First-principles data

ZrTiRh6 in P63/mmc was studied in r2SCAN meta-GGA, where its volume-normalized absorption cross section of a small nanosphere in water (400–700 nm) equals 8.6 μm²/μm³ and its volume-normalized absorption cross section of a small nanosphere in water (700–1350 nm) equals 3.9 μm²/μm³.

Within r²SCAN+U, monoclinic MgGa2V3O8 in C2/m, monoclinic is found to have a plasma energy of 1.09 eV, an rms band velocity at the Fermi level of 2.92 ×10⁵ m/s, a ρ0λ product of 129 ×10⁻¹⁶ Ω m², a minimum plasma energy ħω_p of 0.03 eV, a largest principal plasma frequency of 1.89 eV and a resistivity–mean free path product along the best axis of 43.1 ×10⁻¹⁶ Ω m².

Ra2LaRuO6 in Fm-3m was studied in r2SCAN meta-GGA, where its Bader partial charge averaged over Ra sites equals 1.62 e, its Bader partial charge averaged over La sites equals 2.06 e, its Bader partial charge averaged over Ru sites equals 2.14 e and its Bader partial charge averaged over O sites equals -1.24 e.

tetragonal VMnFe2 in P4/mmm, tetragonal was studied in r2SCAN meta-GGA, where its real dielectric function ε1(633 nm) equals 6.0 and its imaginary part of the dielectric function at 633 nm equals 28.

Within r²SCAN shifted to the HSE06 gap, orthorhombic CuScSe2 in Pnma, orthorhombic is found to have a refractive index n along [100] at λ = 589 nm of 3.54, a RI at 589 nm (along b) of 3.85 and a c-axis refractive index at 589 nm of 3.83.

Within r²SCAN+U, Ra2Cu2CmNbO8 in P4/mmm is found to have a Bader partial charge averaged over Ra sites of 1.63 e, a Bader partial charge averaged over Cu sites of 1.08 e, a Bader partial charge averaged over Cm sites of 2.12 e, a Bader partial charge averaged over Nb sites of 2.85 e and a Bader partial charge averaged over O sites of -1.30 e.

orthorhombic Bi12FeO20 in I222, orthorhombic was studied in HSE06 hybrid DFT, where its size of the largest magnetic moment inside any iron atomic sphere equals 3.10 Bohr magnetons.

tetragonal NiZr2N2 in I4/mmm, tetragonal was studied in r2SCAN meta-GGA, where its nearest-neighbour Ni–N distance equals 1.91 Å and its nearest-neighbour Zr–N distance equals 2.24 Å.

trigonal NaSrScCl6 in P-31c, trigonal was studied in r²SCAN+rVV10 shifted to the HSE06 gap, where its zero-frequency electronic refractive index equals 1.70, its high-frequency dielectric constant ε∞ equals 2.90, its refractive index at 589 nm equals 1.73, its Δn (long-wavelength limit) equals 0.019, its double refraction for 589 nm light equals 0.019 and its Abbe number (νd) equals 37.

Within r2SCAN meta-GGA, tetragonal ScCu6Si2 in P4/mmm, tetragonal is found to have a hyperbolic window width of 0.00 eV and a ⟨ε2^inter⟩ (800–2500 nm) of 36.

telluronevskite (Bi3TeSe2) was studied in HSE06 hybrid DFT, where its calculated bandgap equals 0.0 eV.

MnP-type ZrTe in Pnma was studied in r2SCAN meta-GGA, where its ⟨ε2^inter⟩ (800–2500 nm) equals 24.